Simulation summary

At the HISS level, monoclinic CdMg2O4Zn in Cm (+1% biaxial strain in the (001) plane) shows a calculated smallest direct gap of 3.801 eV.
According to r2SCAN+rVV10, cubic Ba4O12PbZr3 in Im-3m (+1.6% uniaxial strain along [111], other dimensions held) has a calculated smallest direct gap of 2.775 eV.
According to DFT (r2SCAN), hexagonal FrTe2Y in P63/mmc has a calculated smallest direct gap of 2.172 eV.
According to hybrid DFT (HSE06), triclinic GaHTe in P-1 has a calculated smallest direct gap of 1.873 eV.